Relaxed structures from a DFT study of Co on Ge's site at the perfect screw dislocation in Ge (Fd-3m)

They can include metastable forms and reference structures, such as a clean host or a free molecule. Learned potentials proposed many of the starting structures, and made any amorphous part.

The defect in the dipole's cell (CoGe575, net moment 1 μB), relaxed in r2SCAN:
576
Lattice="21.2816 -19.7002 2.0054 20.7081 19.7002 -2.014 0 0 16.0607" pbc="T T T"
Ge 30.175 10.248 -0.997
Ge 27.842 9.472 -0.763
Ge 13.864 6.911 -0.664
Ge 13.864 9.373 -0.729
Ge 25.526 6.192 -0.558
Ge 16.184 10.209 -0.585
Ge 23.175 10.284 -0.563
Ge 25.485 13.587 -0.601
Ge 18.554 6.14 -0.49
Ge 20.869 6.983 -0.478
Ge 20.856 9.443 -0.521
Ge 16.176 12.67 -0.544
Ge 23.163 12.746 -0.509
Ge 18.492 13.509 -0.467
Ge 18.59 3.682 -0.345
Ge 18.458 15.967 -0.321
Ge 20.769 16.822 -0.305
Ge 14.192 -0.473 0.046
Ge 16.45 0.381 -0.037
Ge 40.795 0.399 0.019
Ge 20.712 19.278 -0.045
Ge 5.835 0.469 0.087
Ge 30.079 0.523 0.292
Ge 25.737 -3.671 0.376
Ge 14.118 -2.938 0.372
Ge 5.713 2.919 0.373
Ge 36.07 3.619 0.41
Ge 28.047 -2.828 0.51
Ge 33.758 2.747 0.537
Ge 8.046 3.671 0.626
Ge 11.827 -6.297 0.749
Ge 11.838 -3.876 0.668
Ge 8.044 6.15 0.726
Ge 30.443 -6.996 0.851
Ge 31.356 6.963 0.888
Ge 10.356 9.424 0.997
Ge 31.36 9.426 0.959
Ge 9.473 -6.99 1.089
Ge 10.358 6.955 1.083
Ge 32.755 -6.193 1.2
Ge 29.01 6.252 1.229
Ge 12.687 10.209 1.232
Ge 29.007 3.823 1.313
Ge 26.678 10.286 1.292
Ge 32.547 -3.744 1.427
Ge 7.06 -2.777 1.443
Ge 12.753 2.801 1.399
Ge 15.049 6.113 1.392
Ge 17.359 9.405 1.44
Ge 24.35 9.47 1.427
Ge 26.673 12.755 1.353
Ge 14.999 13.491 1.448
Ge 15.071 3.649 1.546
Ge 22.044 6.167 1.537
Ge 17.37 6.946 1.489
Ge 24.361 7.009 1.46
Ge 19.676 10.245 1.485
Ge 19.662 12.704 1.533
Ge 21.977 13.546 1.523
Ge 4.744 -3.644 1.569
Ge 26.716 2.912 1.589
Ge 34.952 -2.958 1.662
Ge 10.754 -0.568 1.673
Ge 19.766 2.858 1.698
Ge 22.073 3.707 1.676
Ge 21.939 16.003 1.671
Ge 34.936 -0.506 1.93
Ge 26.653 0.451 1.915
Ge 17.545 -0.452 2.032
Ge 24.394 -0.402 1.989
Ge 2.288 0.439 1.993
Ge 12.971 0.371 1.96
Ge 19.848 0.403 1.978
Ge 37.268 0.359 2.012
Ge 6.971 -0.342 2.117
Ge 20.033 -16.844 2.284
Ge 22.34 -15.987 2.301
Ge 22.254 -3.699 2.296
Ge 17.601 -2.909 2.274
Ge 24.569 -2.848 2.336
Ge 22.32 -13.527 2.434
Ge 19.959 -7 2.433
Ge 22.275 -6.156 2.439
Ge 15.292 -3.755 2.381
Ge 37.243 2.812 2.37
Ge 4.545 3.744 2.386
Ge 17.656 -12.768 2.48
Ge 24.636 -12.685 2.507
Ge 17.649 -10.305 2.529
Ge 24.636 -10.222 2.537
Ge 19.968 -9.461 2.481
Ge 15.303 -6.213 2.522
Ge 29.444 -3.609 2.517
Ge 15.336 -13.612 2.576
Ge 26.958 -6.916 2.595
Ge 10.624 -2.893 2.615
Ge 12.987 -9.5 2.74
Ge 26.955 -9.376 2.671
Ge 12.989 -7.048 2.743
Ge 32.556 3.631 2.674
Ge 29.287 -6.083 2.777
Ge 9.2 3.007 2.759
Ge 32.55 6.103 2.816
Ge 30.178 0.505 2.955
Ge 9.101 0.597 3.046
Ge 30.177 10.262 3.023
Ge 33.962 -7.032 3.223
Ge 8.298 -6.132 3.167
Ge 30.226 2.943 3.228
Ge 11.548 6.118 3.162
Ge 8.313 -3.657 3.286
Ge 11.552 3.645 3.309
Ge 27.852 7.009 3.292
Ge 13.859 9.409 3.288
Ge 27.847 9.472 3.277
Co 31.549 -2.84 3.358
Ge 13.869 6.94 3.357
Ge 16.185 10.221 3.431
Ge 23.171 10.277 3.449
Ge 25.481 13.576 3.401
Ge 18.547 6.132 3.521
Ge 25.528 6.195 3.464
Ge 20.864 6.976 3.532
Ge 20.852 9.436 3.49
Ge 16.172 12.681 3.466
Ge 23.161 12.737 3.501
Ge 18.488 13.518 3.549
Ge 36.247 -3.749 3.611
Ge 3.537 -2.838 3.637
Ge 16.265 2.821 3.612
Ge 25.551 3.737 3.592
Ge 38.564 -2.909 3.704
Ge 23.245 2.89 3.705
Ge 18.578 3.672 3.665
Ge 18.453 15.978 3.693
Ge 20.762 16.827 3.715
Ge 28.007 -0.351 3.853
Ge 38.526 -0.451 3.954
Ge 3.376 -0.393 3.99
Ge 21.017 -0.421 4.015
Ge 16.311 0.373 3.984
Ge 23.302 0.435 3.983
Ge 40.83 0.402 3.999
Ge 20.689 19.281 3.997
Ge 13.991 -0.488 4.095
Ge 33.908 0.352 4.064
Ge 5.635 0.459 4.068
Ge 23.521 -16.807 4.279
Ge 18.852 -16.035 4.327
Ge 18.775 -3.73 4.297
Ge 21.084 -2.876 4.269
Ge 18.794 -6.188 4.435
Ge 25.833 -3.646 4.38
Ge 14.114 -2.938 4.385
Ge 31.76 -0.736 4.449
Ge 5.712 2.924 4.389
Ge 36.059 3.635 4.444
Ge 18.83 -13.572 4.466
Ge 25.812 -13.497 4.517
Ge 21.148 -12.723 4.452
Ge 21.144 -10.26 4.491
Ge 23.465 -9.416 4.529
Ge 16.479 -7.029 4.516
Ge 23.462 -6.953 4.47
Ge 28.202 -2.789 4.463
Ge 14.168 -12.791 4.632
Ge 16.482 -9.49 4.553
Ge 25.787 -6.109 4.564
Ge 11.78 -3.689 4.644
Ge 33.736 2.791 4.601
Ge 28.133 -12.675 4.688
Ge 14.166 -10.334 4.697
Ge 28.138 -10.213 4.697
Ge 7.992 3.864 4.68
Ge 30.475 -6.938 4.848
Ge 11.782 -6.169 4.75
Ge 8.003 6.286 4.755
Ge 30.464 -9.411 4.944
Ge 31.362 6.945 4.891
Ge 10.362 9.449 5.005
Ge 31.358 9.413 4.967
Ge 9.466 -6.97 5.114
Ge 10.356 6.983 5.086
Ge 32.805 -6.152 5.17
Ge 32.813 -3.671 5.187
Ge 29.051 6.133 5.245
Ge 29.062 3.649 5.35
Ge 12.681 10.258 5.251
Ge 26.66 10.31 5.303
Ge 7.07 -2.818 5.422
Ge 12.764 2.761 5.445
Ge 15.049 6.096 5.402
Ge 24.343 9.47 5.442
Ge 26.656 12.767 5.371
Ge 17.369 6.939 5.504
Ge 24.351 7.009 5.475
Ge 17.359 9.403 5.452
Ge 19.679 10.243 5.498
Ge 19.667 12.705 5.543
Ge 15.006 13.5 5.469
Ge 21.985 13.549 5.535
Ge 4.75 -3.663 5.569
Ge 35.12 -2.918 5.643
Ge 26.726 2.909 5.601
Ge 15.08 3.626 5.564
Ge 22.036 6.171 5.55
Ge 9.069 0.552 5.688
Ge 19.757 2.86 5.708
Ge 22.065 3.712 5.685
Ge 21.951 16.009 5.681
Ge 26.86 0.459 5.883
Ge 17.541 -0.455 5.994
Ge 35.198 -0.457 5.953
Ge 6.854 -0.388 5.981
Ge 24.536 -0.392 5.992
Ge 19.825 0.404 5.962
Ge 37.45 0.393 6.027
Ge 12.853 0.326 6.124
Ge 2.284 0.435 6.061
Ge 20.045 -16.843 6.291
Ge 22.352 -15.994 6.309
Ge 22.287 -3.688 6.298
Ge 17.593 -2.91 6.277
Ge 24.616 -2.839 6.335
Ge 22.329 -13.533 6.446
Ge 15.287 -3.76 6.397
Ge 37.285 2.832 6.375
Ge 4.54 3.74 6.399
Ge 17.657 -12.758 6.499
Ge 24.644 -12.689 6.521
Ge 17.653 -10.296 6.546
Ge 19.972 -9.453 6.499
Ge 19.967 -6.992 6.451
Ge 15.302 -6.218 6.528
Ge 22.286 -6.148 6.455
Ge 15.337 -13.6 6.604
Ge 24.639 -10.229 6.551
Ge 26.964 -6.944 6.612
Ge 9.2 2.878 6.625
Ge 12.981 -9.499 6.723
Ge 26.964 -9.411 6.683
Ge 12.98 -7.037 6.706
Ge 29.317 -3.647 6.655
Ge 32.51 3.637 6.732
Ge 29.287 -6.119 6.797
Ge 10.624 -3.021 6.777
Ge 32.528 6.112 6.842
Ge 31.74 -0.601 7.048
Ge 30.174 10.248 7.031
Ge 10.724 -0.611 7.06
Ge 8.276 -6.128 7.192
Ge 31.669 -3.019 7.237
Ge 11.527 6.117 7.164
Ge 33.954 -6.966 7.252
Ge 8.272 -3.658 7.334
Ge 11.511 3.641 7.288
Ge 27.841 7.02 7.252
Ge 13.861 9.386 7.281
Ge 27.84 9.473 7.259
Ge 30.201 2.872 7.397
Ge 13.862 6.921 7.353
Ge 16.183 10.212 7.442
Ge 25.483 13.587 7.429
Ge 18.554 6.141 7.539
Ge 25.528 6.189 7.468
Ge 20.854 9.444 7.509
Ge 23.173 10.285 7.467
Ge 16.178 12.673 7.48
Ge 23.161 12.747 7.521
Ge 36.281 -3.747 7.636
Ge 3.558 -2.843 7.643
Ge 16.283 2.828 7.637
Ge 25.546 3.73 7.604
Ge 20.869 6.983 7.551
Ge 18.494 13.511 7.562
Ge 38.581 -2.902 7.738
Ge 23.237 2.888 7.707
Ge 18.589 3.682 7.683
Ge 18.472 15.969 7.711
Ge 20.777 16.823 7.729
Ge 33.875 0.333 7.92
Ge 23.293 0.43 7.944
Ge 38.532 -0.45 8.022
Ge 3.515 -0.394 8.012
Ge 20.991 -0.421 7.999
Ge 27.868 -0.386 8.03
Ge 16.449 0.381 7.991
Ge 40.813 0.408 8.045
Ge 20.715 19.278 7.986
Ge 14.191 -0.474 8.074
Ge 5.834 0.47 8.117
Ge 23.514 -16.806 8.305
Ge 18.879 -16.013 8.336
Ge 18.773 -3.724 8.3
Ge 21.086 -2.876 8.268
Ge 18.786 -6.184 8.447
Ge 25.77 -3.661 8.421
Ge 14.117 -2.938 8.4
Ge 30.075 0.559 8.374
Ge 5.713 2.919 8.402
Ge 36.079 3.632 8.443
Ge 18.846 -13.558 8.477
Ge 25.811 -13.501 8.541
Ge 21.159 -12.716 8.462
Ge 21.148 -10.258 8.504
Ge 23.465 -9.417 8.542
Ge 16.47 -7.028 8.532
Ge 23.46 -6.958 8.488
Ge 16.476 -9.488 8.569
Ge 25.78 -6.122 8.577
Ge 28.089 -2.816 8.559
Ge 33.769 2.765 8.577
Ge 14.151 -12.775 8.653
Ge 14.149 -10.306 8.71
Ge 28.128 -10.209 8.745
Ge 11.837 -3.876 8.696
Ge 8.046 3.67 8.655
Ge 28.123 -12.663 8.755
Ge 11.826 -6.296 8.778
Ge 8.045 6.149 8.755
Ge 30.465 -6.964 8.881
Ge 31.353 6.971 8.918
Ge 30.463 -9.432 8.967
Ge 10.357 9.421 9.027
Ge 31.361 9.432 8.988
Ge 9.472 -6.989 9.117
Ge 10.358 6.953 9.111
Ge 32.78 -6.165 9.249
Ge 28.99 3.861 9.338
Ge 28.999 6.279 9.253
Ge 12.694 10.19 9.257
Ge 26.678 10.285 9.319
Ge 32.783 -3.692 9.376
Ge 12.752 2.801 9.426
Ge 15.046 6.116 9.414
Ge 26.673 12.754 9.382
Ge 7.056 -2.778 9.474
Ge 17.368 6.946 9.518
Ge 24.361 7.008 9.487
Ge 17.355 9.407 9.47
Ge 24.35 9.469 9.455
Ge 19.673 10.246 9.516
Ge 15.006 13.483 9.481
Ge 4.739 -3.645 9.601
Ge 35.108 -2.935 9.649
Ge 26.712 2.919 9.619
Ge 15.069 3.651 9.571
Ge 22.045 6.166 9.565
Ge 19.658 12.705 9.566
Ge 21.974 13.545 9.556
Ge 10.753 -0.568 9.702
Ge 19.765 2.857 9.726
Ge 22.073 3.705 9.702
Ge 21.932 16.002 9.711
Ge 34.997 -0.485 9.945
Ge 26.636 0.455 9.938
Ge 24.379 -0.397 10.018
Ge 2.289 0.437 10.025
Ge 12.971 0.371 9.988
Ge 19.848 0.402 10.004
Ge 37.311 0.377 10.037
Ge 17.545 -0.451 10.058
Ge 6.968 -0.343 10.148
Ge 20.042 -16.837 10.312
Ge 22.347 -15.983 10.33
Ge 22.243 -3.699 10.318
Ge 17.604 -2.909 10.296
Ge 15.295 -3.754 10.406
Ge 24.547 -2.844 10.355
Ge 37.26 2.826 10.399
Ge 4.543 3.738 10.417
Ge 22.323 -13.525 10.463
Ge 17.661 -12.761 10.51
Ge 24.637 -12.685 10.537
Ge 19.969 -9.459 10.511
Ge 19.959 -6.999 10.462
Ge 22.273 -6.156 10.468
Ge 15.341 -13.602 10.608
Ge 17.651 -10.301 10.559
Ge 24.636 -10.224 10.567
Ge 26.957 -6.921 10.635
Ge 15.303 -6.211 10.551
Ge 10.624 -2.894 10.644
Ge 26.952 -9.379 10.705
Ge 29.313 -3.65 10.698
Ge 32.552 3.643 10.708
Ge 12.987 -9.497 10.769
Ge 12.99 -7.046 10.772
Ge 29.295 -6.124 10.826
Ge 9.198 3.004 10.789
Ge 32.548 6.112 10.845
Ge 30.09 0.604 10.995
Ge 9.1 0.595 11.076
Ge 30.177 10.265 11.054
Ge 8.298 -6.133 11.197
Ge 11.547 6.112 11.191
Ge 33.979 -7.06 11.251
Ge 8.313 -3.657 11.315
Ge 30.199 3.013 11.262
Ge 11.551 3.641 11.338
Ge 27.847 7.019 11.325
Ge 13.86 9.394 11.32
Ge 27.846 9.479 11.309
Ge 31.616 -2.888 11.389
Ge 13.87 6.93 11.386
Ge 25.481 13.572 11.432
Ge 18.546 6.131 11.55
Ge 25.525 6.199 11.494
Ge 20.852 9.435 11.52
Ge 16.182 10.216 11.465
Ge 23.171 10.275 11.479
Ge 16.168 12.677 11.505
Ge 23.161 12.735 11.532
Ge 36.276 -3.76 11.649
Ge 16.264 2.823 11.64
Ge 25.544 3.742 11.622
Ge 20.864 6.974 11.562
Ge 18.483 13.516 11.586
Ge 38.581 -2.912 11.744
Ge 3.532 -2.842 11.674
Ge 23.24 2.893 11.735
Ge 18.578 3.67 11.694
Ge 18.433 15.975 11.747
Ge 20.748 16.824 11.76
Ge 27.959 -0.34 11.896
Ge 38.535 -0.454 11.988
Ge 3.373 -0.396 12.024
Ge 21.007 -0.42 12.045
Ge 16.312 0.374 12.012
Ge 23.29 0.439 12.015
Ge 40.835 0.401 12.033
Ge 20.683 19.278 12.035
Ge 13.992 -0.487 12.123
Ge 33.965 0.37 12.069
Ge 5.632 0.455 12.101
Ge 23.521 -16.809 12.31
Ge 18.767 -3.73 12.324
Ge 21.072 -2.876 12.294
Ge 18.864 -16.026 12.356
Ge 25.738 -3.644 12.428
Ge 14.117 -2.937 12.413
Ge 31.749 -0.572 12.35
Ge 5.709 2.918 12.421
Ge 18.835 -13.566 12.496
Ge 25.807 -13.505 12.547
Ge 21.151 -12.721 12.482
Ge 21.142 -10.26 12.521
Ge 16.477 -7.028 12.546
Ge 23.453 -6.956 12.502
Ge 18.792 -6.188 12.464
Ge 28.049 -2.78 12.537
Ge 36.069 3.644 12.47
Ge 16.482 -9.488 12.583
Ge 23.46 -9.418 12.559
Ge 25.771 -6.111 12.595
Ge 33.751 2.799 12.62
Ge 14.168 -12.786 12.663
Ge 28.127 -12.69 12.718
Ge 14.166 -10.33 12.727
Ge 28.127 -10.233 12.729
Ge 11.782 -3.688 12.673
Ge 7.988 3.855 12.711
Ge 11.783 -6.168 12.78
Ge 7.997 6.275 12.786
Ge 30.458 -6.988 12.904
Ge 31.359 6.95 12.923
Ge 30.454 -9.449 12.981
Ge 10.358 9.423 13.042
Ge 31.358 9.417 12.998
Ge 9.467 -6.969 13.145
Ge 10.352 6.963 13.12
Ge 32.813 -6.302 13.237
Ge 32.815 -3.885 13.331
Ge 29.044 6.151 13.284
Ge 12.684 10.205 13.301
Ge 26.661 10.308 13.339
Ge 29.048 3.673 13.392
Ge 15.048 6.094 13.436
Ge 26.657 12.766 13.404
Ge 7.071 -2.82 13.454
Ge 12.764 2.76 13.476
Ge 17.369 6.936 13.535
Ge 24.351 7.01 13.507
Ge 17.359 9.399 13.485
Ge 24.344 9.47 13.473
Ge 19.679 10.241 13.529
Ge 14.991 13.485 13.511
Ge 4.751 -3.666 13.601
Ge 26.715 2.921 13.635
Ge 15.08 3.625 13.596
Ge 22.035 6.171 13.581
Ge 19.667 12.702 13.577
Ge 21.985 13.547 13.566
Ge 35.088 -2.945 13.654
Ge 9.069 0.549 13.719
Ge 19.756 2.86 13.739
Ge 22.063 3.712 13.718
Ge 21.951 16.008 13.715
Ge 26.832 0.473 13.927
Ge 17.539 -0.453 14.026
Ge 35.176 -0.482 13.984
Ge 6.854 -0.391 14.013
Ge 24.514 -0.388 14.027
Ge 19.823 0.404 13.996
Ge 2.279 0.431 14.095
Ge 37.434 0.372 14.056
Ge 12.854 0.324 14.155
Ge 20.046 -16.845 14.323
Ge 22.351 -15.996 14.341
Ge 22.245 -3.69 14.337
Ge 17.593 -2.909 14.309
Ge 15.287 -3.759 14.429
Ge 24.553 -2.837 14.379
Ge 37.276 2.817 14.403
Ge 4.536 3.734 14.431
Ge 22.326 -13.536 14.477
Ge 17.66 -12.756 14.529
Ge 19.97 -9.454 14.529
Ge 19.96 -6.994 14.482
Ge 22.276 -6.15 14.485
Ge 15.342 -13.595 14.634
Ge 24.64 -12.695 14.551
Ge 17.652 -10.295 14.576
Ge 24.631 -10.237 14.581
Ge 26.947 -6.957 14.639
Ge 15.303 -6.217 14.559
Ge 26.955 -9.422 14.712
Ge 12.98 -7.036 14.737
Ge 29.252 -3.658 14.658
Ge 9.2 2.874 14.658
Ge 12.981 -9.497 14.754
Ge 29.266 -6.133 14.834
Ge 10.627 -3.023 14.808
Ge 32.511 3.632 14.754
Ge 32.527 6.108 14.869
Ge 31.721 -0.652 14.986
Ge 10.725 -0.613 15.091
Ge 8.278 -6.129 15.223
Ge 11.527 6.111 15.2
Ge 33.961 -7.042 15.309
Ge 31.6 -3.067 15.26
Ge 11.511 3.636 15.323
Ge 27.843 7.017 15.297
Ge 8.275 -3.659 15.365
Ge 30.205 2.856 15.414
Ge 25.543 3.735 15.642
Ge 36.19 -3.761 15.694
Ge 3.559 -2.843 15.674
Ge 16.283 2.828 15.67
Ge 23.235 2.891 15.743
Ge 38.52 -2.914 15.79
Ge 33.837 0.305 15.937
Ge 3.516 -0.395 16.044
Ge 20.987 -0.42 16.035
Ge 23.289 0.433 15.985
Ge 38.507 -0.46 16.062
Ge 27.855 -0.395 16.051
Ge 23.51 -16.811 16.337
Ge 18.764 -3.724 16.34
Ge 21.073 -2.875 16.313
Ge 18.871 -16.024 16.366
Ge 18.841 -13.566 16.508
Ge 21.154 -12.723 16.492
Ge 21.143 -10.264 16.534
Ge 23.448 -6.965 16.516
Ge 18.784 -6.185 16.48
Ge 25.804 -13.508 16.572
Ge 16.475 -9.49 16.6
Ge 23.46 -9.423 16.572
Ge 16.468 -7.029 16.564
Ge 25.766 -6.129 16.603
Ge 14.15 -12.778 16.682
Ge 14.148 -10.308 16.741
Ge 28.117 -12.675 16.785
Ge 28.117 -10.225 16.773
Ge 30.449 -9.456 16.997
